Simulation summary

CaSi(BO3)2 (R-3, no. 148) was studied in r2SCAN shifted to the HSE06 gap, where its photon energy hν at the 1 per micron onset of direct absorption equals 8.15 eV, its computed absorption onset relative to the band gap equals 0.29 eV, its photon energy hν at the 10 per micron onset of direct absorption equals 8.39 eV, its optical absorption coefficient for vertical transitions at a wavelength of 589 nm equals 0.00 per μm and its ideal PCE at 0.5 μm absorber thickness (direct transitions only) equals 0.0 %.
TaSb3O8 (Pc, no. 7) was studied in r2SCAN shifted to the HSE06 gap, where its photon energy hν at the 1 per micron onset of direct absorption equals 3.96 eV, its computed absorption onset relative to the band gap equals 0.45 eV, its photon energy hν at the 10 per micron onset of direct absorption equals 4.39 eV, its optical absorption coefficient for vertical transitions at a wavelength of 589 nm equals 0.00 per μm and its ideal PCE at 0.5 μm absorber thickness (direct transitions only) equals 0.1 %.